Computed values

At the rev-vdW-DF2//r2SCAN+rVV10 level, the reaction Cl(surface) + HF(g) → F(surface) + HCl(g) on F-exchanged Si(111):Cl (one Cl per top Si atom) with 5.2 Cl per nm² converted to F (1.15 nm² surface cell) (remark: r2SCAN+rVV10 missed its lab check on metals) shows a coverage-averaged reaction energy, 0 → this coverage of -0.13 eV and a mean energy change of the reaction on going from 2.6 nm⁻² to this coverage of -0.12 eV. According to rev-vdW-DF2//r2SCAN+rVV10, the reaction H(surface) + HF(g) → F(surface) + H2(g) on Si0.5Ge0.5(100)-(2×1) with one H per dimer atom, after substituting F for 6.5 H per nm² (1.23 nm² surface cell) (remark: r2SCAN+rVV10 missed its lab check on metals; a rebuilt layer, which a real surface needn't reach; one random arrangement of the alloy) has a coverage-averaged reaction energy, 0 → this coverage of -0.82 eV and a mean energy change of the reaction on going from 4.9 nm⁻² to this coverage of -0.61 eV. At the r2SCAN+rVV10 level, the reaction 1/2 O2(g) → O(surface) on O/Al(100) with 0.8 O atoms nm⁻² adsorbed on the originally clean surface (1.27 nm² surface cell) (remark: this method missed its lab check; a rebuilt layer, which a real surface needn't reach) shows a coverage-averaged reaction energy, 0 → this coverage of -4.08 eV. At the rev-vdW-DF2//r2SCAN+rVV10 level, the reaction N(surface) + 3/2 F2(g) → 3 F(surface) + 1/2 N2(g) on initially bare TiN(100), after replacing 8.4 N per nm² by 3 F each (0.71 nm² cell) (remark: not checked against measurements; a rebuilt layer, which a real surface needn't reach) shows a coverage-averaged reaction energy, 0 → this coverage of -10.06 eV. At the rev-vdW-DF2//r2SCAN+rVV10 level, the reaction OH(surface) + HCl(g) → Cl(surface) + H2O(g) on hydroxyl-terminated monoclinic-phase HfO2(-111) carrying 2.3 singly coordinated and 2.3 bridging OH groups per nm², after 1.5 OH groups per nm² were each replaced by one Cl (1.31 nm² surface cell) (remark: not checked against measurements) shows a coverage-averaged reaction energy, 0 → this coverage of -0.46 eV and a mean energy change of the reaction on going from 0.8 nm⁻² to this coverage of -0.48 eV. At the r2SCAN+rVV10 level, the reaction H(surface) + 1/2 I2(g) → I(surface) + 1/2 H2(g) on Ge(111), with one H on each top Ge atom, after replacing 7.2 H per nm² by I (1.25 nm² cell) (remark: this method missed its lab check on metals) shows a coverage-averaged reaction energy, 0 → this coverage of -0.87 eV. At the RPBE//r2SCAN+rVV10 level, the reaction 1/2 O2(g) → O(surface) on O/Cu(110) with 22.3 O atoms nm⁻² adsorbed on the originally clean surface (0.72 nm² surface cell) (remark: r2SCAN+rVV10 missed its lab check; a rebuilt layer, which a real surface needn't reach; r2SCAN+rVV10's magnetism here may be an artefact) shows a coverage-averaged reaction energy, 0 → this coverage of -0.95 eV and a mean energy change of the reaction on going from 16.7 nm⁻² to this coverage of -0.81 eV. According to r2SCAN+rVV10, the reaction HF(g) → HF(surface, split or whole) on fluorinated (0001) face of wurtzite-phase ZnO carrying 5.6 bridging fluorine atoms per square nanometer, after adsorbing 5.5 molecules of HF per square nanometer (1.08 nm² surface cell) (remark: not checked against measurements; a rebuilt layer, which a real surface needn't reach; the polar slab has an unscreened field) has a coverage-averaged reaction energy, 0 → this coverage of -1.63 eV and a mean energy change of the reaction on going from 3.7 nm⁻² to this coverage of -1.74 eV.